Within ωB97M-V//ωB97X-D3(BJ), the gas-phase dissociative ionization e⁻ + BCl2(iPr-amd) → BCl2 + iPr-amd⁺ (rearranged) + 2 e⁻ (iPr-amd: N,N'-diisopropylacetamidinato) (remark: not checked against measurements) is found to have a thermodynamic threshold energy at 0 K of 11.01 eV. Within B2GP-PLYP-D3(BJ)//ωB97X-D3(BJ), the gas-phase dissociative electron attachment e⁻ + SbCl2(NHtBu) → SbCl(NHtBu) + Cl⁻ (remark: not checked against measurements) is found to have a thermodynamic threshold energy at 0 K of -0.04 eV. the gas-phase dissociative ionization e⁻ + PdMe2(PMe3) → PdMe(PMe3) + CH3⁺ + 2 e⁻ was studied in B2GP-PLYP-D3(BJ)//ωB97X-D3(BJ) (remark: not checked against measurements), where its thermodynamic threshold energy at 0 K equals 11.93 eV. Within CCSD(T)//ωB97X-D3(BJ), the gas-phase dissociative electron attachment e⁻ + HfCp(OH)2 → Hf(OH)2⁻ + Cp (remark: not checked against measurements) is found to have a thermodynamic threshold energy at 0 K of 3.97 eV.